Calculations on RbK₂Gd(PO₄)₂ [P3̄m1, #164] with r2SCAN yield a net spin moment of 0.50 μB per atom. With r2SCAN with spin–orbit coupling, we obtain for pentasilver orthoperiodate (Ag₅IO₆) [R3̄c, #167] a valence-band spin splitting Δv of 0.00 meV, a valence-band spin-splitting constant of 0.00 eV Å, a spin-orbit-induced spin splitting in the conduction band of 0.00 meV and a conduction-band spin-splitting constant α of 0.00 eV Å.